Computed values

At the HSE06 level, a (001)-oriented ST12 Ge surface (3.6 Å thick hydrogen-passivated film) (remark: doubtful: the cells may differ in a second way, such as a distortion that only some of them made, so their differences needn't come from the stated change) shows a VBM depth below vacuum of 6.27 eV. As measured, SnS2 (P-3m1) has an ionisation energy of 6.44 eV (single crystal, 300 K, slight surface contamination, possible band bending, XPS). According to LDA, a 2D form of 2H-SnS2 (4 layers thick) has a VBM depth below vacuum of 6.61 eV. At the PBEsol level, the (010) surface of CdAs (Pbca) (7.8 Å film) shows a VBM depth below vacuum of 4.61 eV. According to PBE, a (10-10)-oriented Cd1 Se3 Zn2 surface (P63mc) (7.1 Å slab) has a VBM depth below vacuum of 5.56 eV. At the PBE+D3(BJ) level, a sheet of Hf3ZrN4Cl4 (Cm) (2 layers) shows a VBM depth below vacuum of 6.56 eV. According to r2SCAN+D4, a (11-20)-oriented anti-CdCl2-type Cs2O surface (R-3m) (10.3 Å slab) has a VBM depth below vacuum of 2.16 eV. According to PBE+D3(BJ), a sheet of Janus PtSSe (P3m1) (2 layers) (remark: doubtful) has a VBM depth below vacuum of 5.67 eV. According to PBE, a (11-20)-oriented Hg1 S1 Se1 Zn1 surface (R3m) (4.1 Å slab) has a VBM depth below vacuum of 5.73 eV.